First-principles data

| crystal | space group | theory | formation energy [eV per atom] |
|---|---|---|---|
| PdCrW2O8 | Cmmm | r2SCAN | -1.9 |
| AlLu<sub>3</sub>O<sub>6</sub> | R-3, #148 | r2SCAN | -3.7 |
| Lu<sub>2</sub>CaS<sub>4</sub> | Pnma, #62 | r2SCAN | -2.4 |
| AgGaOS | P21/c | r2SCAN | -1.0 |
| Sn<sub>4</sub>Rh<sub>2</sub>Pr | Pnma, #62 | r2SCAN | -0.7 |
| Al<sub>3</sub>Ni<sub>2</sub>La | Cmcm, #63 | r2SCAN | -0.7 |
| MgGdCsS<sub>3</sub> | Cmcm, #63 | r2SCAN | -1.9 |
| Cr<sub>3</sub>Mo<sub>3</sub>C | Fd-3m, #227 | PBEsol | 0.0 |